DFT results

monoclinic Y<sub>2</sub>ScRh<sub>3</sub>Ni<sub>6</sub> (C2/m) by r2SCAN meta-GGA -> mean interatomic distance between scandium and its 12 nearest neighbouring atoms 2.688 Å, mean interatomic distance between yttrium and its 12 nearest neighbouring atoms 2.751 Å
monoclinic YSc<sub>2</sub>Rh<sub>3</sub>Ni<sub>6</sub> (C2/m) by r2SCAN meta-GGA -> mean interatomic distance between scandium and its 12 nearest neighbouring atoms 2.679 Å, mean interatomic distance between yttrium and its 12 nearest neighbouring atoms 2.730 Å